At the r2SCAN level, LiB5CH5 in P-1, #2 shows a calculated energy gap of 3.86 eV.
According to r2SCAN, ordered BSe0.5S0.5 in R3m, #160 has a mass density of 3.49 g cm⁻³ and a crystal binding energy relative to isolated atoms of 4.78 eV atom⁻¹.
At the r2SCAN level, FeP3 in Pnma shows a √⟨v_F²⟩ of 3.30 10⁵ m/s.
According to r2SCAN, ThGe2As4 in Cccm, #66 has a formation energy per atom of -0.44 eV atom⁻¹.